DFT results

HSE gives As1 P1 Ru4 Si2 Sr2 (space group #38) (-3% strain applied along the [010] axis) (remark: without LO-TO splitting) a highest-frequency Γ mode without LO–TO splitting of 420 cm^-1.
GGA-PBEsol predicts that La2Ru2GeSi (space group P4mm) (at 8 GPa) has a density of electronic states g(E) within roughly 0.2 eV on either side of the Fermi level of 0.756 states/eV per atom.
HSE gives Al1 Cu4 Zn3 (space group #139) a density of electronic states g(E) within roughly 0.2 eV on either side of the Fermi level of 0.171 states/eV per atom, a Hill shear modulus of 48.46 GPa, a Hill-averaged Young's modulus of 127.3 GPa, an elastic stiffness coefficient c<sub>11</sub> of 226.5 GPa, an elastic stiffness coefficient c<sub>12</sub> of 9.35 GPa and an elastic stiffness coefficient c<sub>13</sub> of 106.6 GPa.
r²SCAN predicts that In2GaAlP4 (space group P-4m2) has a calculated bandgap of 1.75 eV. Measurements on Al0.25Ga0.25In0.5P (alloy, F-43m) find a band gap of 2.25 eV (disordered alloy, at direct-indirect crossover composition).
HSE gives Nb3 W4 (space group #166) (using the Ta<sub>4</sub>Nb<sub>3</sub> cell parameters) a density of electronic states g(E) within roughly 0.2 eV on either side of the Fermi level of 0.537 states/eV per atom.
r²SCAN gives Cd4 S5 Te2 Zn3 (space group #160) ((0001) biaxial strain, ε = +0.5%) an a of 4.140 angstrom, a c lattice constant of 72.06 angstrom, a density ρ of 4.943 g cm⁻³, a nearest-neighbor distance averaged over all atoms of 2.485 angstrom, a shortest Cd nearest-neighbour distance of 2.509 angstrom and a longest Cd bond length in the first coordination shell of 2.805 angstrom.
r²SCAN predicts that K4Na2AsSb (space group P-6m2) has a harmonic mean of the directional hole effective masses of 0.723 m_0.
vdW-DF-cx gives O2 Pd1 Ru1 (space group #166) a calculated bandgap of 0.00 eV.
r2SCAN+rVV10 gives RhAuSn2 (space group P-3m1) a formation enthalpy of -0.35 eV atom⁻¹.
HSE predicts that cesium magnesium bromide (space group P6<sub>3</sub>/mmc) has a lowest zone-center optical phonon frequency (negative if imaginary) of 25.33 cm^-1.
CHGNet 0.3.0 (machine-learned potential) gives O2 Pb1 V1 (space group #166) an atomic volume of 15.0 Å³ per atom.
PET-MAD-S 1.6 (machine-learned potential) predicts that Bi2 Nb1 Ta1 (space group #25) ((010) biaxial strain, ε = -2%) has an E<sub>strained</sub> − E<sub>unstrained</sub> of 9.303 meV per atom and a mean in-plane stress σ<sub>∥</sub> (positive = tensile) of -3.289 GPa.
GGA-PBEsol gives Cu1 Ga1 Mg2 Se4 (space group #121) an elastic stiffness coefficient c<sub>13</sub> of 48.84 GPa, an elastic stiffness coefficient c<sub>33</sub> of 77.94 GPa, an elastic stiffness coefficient c<sub>44</sub> of 25.22 GPa, an isotropic Poisson ratio (VRH) of 0.345, a longitudinal wave velocity of the polycrystalline aggregate of 4.398 km/s and a polycrystalline shear wave velocity of 2.138 km/s.
r²SCAN gives Ge2 S3 Sr1 (space group #164) (remark: without LO-TO splitting) a highest-frequency Γ mode without LO–TO splitting of 275 cm^-1.
rMS-RPBEl gives Co2 Nb1 Ru3 (space group #187) an atomic volume of 13.3 Å³ per atom.
HSEsol predicts that Al1 Cu2 S4 Tl1 (space group #82) has a calculated bandgap of 1.34 eV.
LAK predicts that Re1 V1 (space group #221) has a density of electronic states g(E) within roughly 0.2 eV on either side of the Fermi level of 0.394 states/eV per atom, a Fermi velocity averaged over the Fermi surface of 4.977 10⁵ m/s, an intraband plasma frequency ω<sub>p</sub> (isotropic average) of 4.676 eV and an orientation-averaged ρλ product of 12.97 10⁻¹⁶ Ω m².
GGA-PBEsol predicts that Mo3 N4 Ti1 (space group #164) (remark: without LO-TO splitting) has a highest-frequency Γ mode without LO–TO splitting of 620 cm^-1.
r2SCAN+rVV10 gives Mn1 Sn2 Te4 (space group #12) (remark: doubtful: it includes the strain energy of another functional's geometry) a formation enthalpy of -0.29 eV atom⁻¹.
r²SCAN gives Cd1 Se3 Zn2 (space group #24) an atomic volume of 22.2 Å³ per atom.
rMS-RPBEl gives Ba1 Cd1 O1 Se1 (space group #186) ((0001) biaxial strain, ε = +1.5%) a calculated bandgap of 1.81 eV.
PET-OMAD-S (machine-learned potential) gives As1 B4 Bi3 (space group #121) an atomic volume of 18.3 Å³ per atom.
vdW-DF-cx predicts that Ga4 S1 Se1 Te4 (space group #1) has an atomic volume of 29.4 Å³ per atom.
GGA-PBEsol gives Cd2 S1 Se4 Zn3 (space group #160) (-4.5% biaxial strain parallel to (11-20), zero out-of-plane strain) a calculated smallest valence-to-conduction band gap at the same k-point of 0.938 eV.